Calculated properties

* K4SSe (R-3m): PET-OMAD-S+D3(BJ) (machine-learned potential) lowest optical phonon at the zone centre (negative if imaginary) 59.69 cm⁻¹
* Ti3Ir2CuGaAl2 (Amm2): LDA density of states within about 0.2 eV of the Fermi level 0.465 states/eV per atom
* trigonal NbMoSe3Te (P3m1): LDA density of states within about 0.2 eV of the Fermi level 0.516 states/eV per atom
* CuC4N2H4Cl2 (C2/m), at 1.5 GPa: HSE06+D3(BJ) magnetic moment 0.08 μB/atom
* monoclinic Sr2TiZrO6 (C2/m): HSE06 volume 12.8 Å³/atom
* trigonal diniobium carbide (Nb2C) (P-3m1): PBEsol lowest optical phonon at the zone centre (negative if imaginary) 155.1 cm⁻¹
* BaFeZnF6 (P312): r2SCAN formation energy -3.03 eV/atom
* monoclinic Ca3CoC4 (C2/m), -0.5% isotropic strain within the (100) plane: r2SCAN longest distance from Co to its first shell of neighbours 1.800 Å, strain normal to the (100) plane 0.539 %